First-principles data

tetragonal ordered HgBr₀.₅Cl₀.₅ in #107 by r2SCAN+rVV10 → first-neighbor distance r(Hg–Cl) 2.46 Å, first-neighbor distance r(Hg–Br) 2.57 Å, nearest-neighbour spacing d(Hg–Hg) 2.57 Å
orthorhombic BaInPd₃ in #74 by r2SCAN → first-neighbor distance r(Pd–In) 2.66 Å, nearest-neighbour spacing d(Pd–Pd) 2.71 Å, first-neighbor distance r(Ba–Pd) 3.37 Å
LaPtCu4 in P-6m2 by r2SCAN → nearest-neighbour spacing d(Cu–Cu) 2.53 Å, first-neighbor distance r(Pt–Cu) 2.59 Å, first-neighbor distance r(La–Pt) 2.99 Å
triclinic Cl₄CuPd in #2 by r2SCAN+rVV10 → first-neighbor distance r(Cu–Cl) 2.27 Å, first-neighbor distance r(Pd–Cl) 2.30 Å
monoclinic Pt₂RhW₂ in #12 by r2SCAN → nearest-neighbour spacing d(Pt–Pt) 2.73 Å, nearest-neighbour spacing d(Rh–Rh) 2.73 Å, nearest-neighbour spacing d(W–W) 2.73 Å
triclinic yttrium borate in #2 by r2SCAN → first-neighbor distance r(B–O) 1.35 Å, first-neighbor distance r(Y–O) 2.21 Å
trigonal Fr₃O₉Sb₅ in #157 by r2SCAN+rVV10 → first-neighbor distance r(Sb–O) 1.88 Å, first-neighbor distance r(Fr–O) 3.01 Å
orthorhombic ordered Hf₀.₅Ti₀.₅NBr in #25 by r2SCAN+rVV10 → first-neighbor distance r(Ti–N) 2.02 Å, first-neighbor distance r(Hf–N) 2.08 Å, first-neighbor distance r(Ti–Br) 2.62 Å, first-neighbor distance r(Hf–Br) 2.71 Å